{"compound": "Tb3Ga8", "space_group": "C2/m", "system": "(110) surface", "method": "DFT (r2SCAN)", "work function [eV]": 3.99}
{"compound": "tetragonal Ba₂Sb(110) surface", "space_group": "I4/mmm", "method": "r²SCAN+rVV10", "work function [eV]": 1.96}
{"compound": "hexagonal GdCdSn(112̄2) surface", "space_group": "P6₃/mmc", "method": "DFT (r2SCAN)", "work function [eV]": 4.02}
{"compound": "hexagonal Y₂NiP₂(101̄2) surface", "space_group": "P6₃/mmc", "system": "spin polarisation off", "method": "DFT (r2SCAN)", "work function [eV]": 2.99}
{"compound": "rhombohedral CaCu₄P₂(101̄4) surface", "space_group": "R3̄m", "method": "DFT (r2SCAN)", "work function [eV]": 3.84}
{"compound": "orthorhombic FeCo₂B(021) surface", "space_group": "Pnma", "method": "DFT (r2SCAN)", "work function [eV]": 4.61}
{"compound": "tetragonal Zr₂Co₂In(100) surface", "space_group": "P4/mbm", "method": "DFT (r2SCAN)", "work function [eV]": 3.67}
{"compound": "tetragonal Y₅InSe₄(310) surface", "space_group": "I4/m", "method": "r²SCAN+rVV10", "work function [eV]": 3.14}
{"compound": "Pr3Rh7Pd2", "space_group": "R-3m", "system": "(10-11) surface", "method": "DFT (r2SCAN)", "work function [eV]": 2.93}
{"compound": "tetragonal Y₄Ge₂N(110) surface", "space_group": "I4/mmm", "method": "DFT (r2SCAN)", "work function [eV]": 2.02}
{"compound": "Heusler ScPd₂Al(110) surface", "space_group": "Fm3̄m", "method": "DFT (r2SCAN)", "work function [eV]": 4.01}
{"compound": "tetragonal Hf₂ZnSb₃(111) surface", "space_group": "P4̄m2", "method": "DFT (r2SCAN)", "work function [eV]": 4.47}